| Formula | Case | Method | Remark | Onset of the O K-edge absorption (where the cross-section reaches 0.25 Mb) [eV] | Centroid of the O K-edge absorption (over 528 to 548 eV) [eV] | Peak energy of the O K-edge absorption (1st of 4 peaks) [eV] | Peak energy of the O K-edge absorption (2nd of 4 peaks) [eV] | Peak energy of the O K-edge absorption (3rd of 4 peaks) [eV] | Peak energy of the O K-edge absorption (4th of 4 peaks) [eV] |
|---|---|---|---|---|---|---|---|---|---|
| amorphous InGaZnO4 (cooled at 270 K/ps) | O atom (neighbours In at 2.06 Å (which has 5 O), In at 2.06 Å (5 O), In at 2.10 Å (5 O); 3.3 Å from the defect) at an O vacancy (charge 0; the missing O was bonded to 2 In and 1 Ga; nearest metals Ga at 1.6 Å, In at 1.7 Å, In at 2.5 Å, In at 3.5 Å and In at 3.5 Å), 1 eV broadening, energy scale calibrated to ZnO's measured peak | r2SCAN with half a core hole | such values missed their lab check; a learned potential made the glass | 531.04 | 538.79 | 532.5 | 536.3 | 538.2 | 544.2 |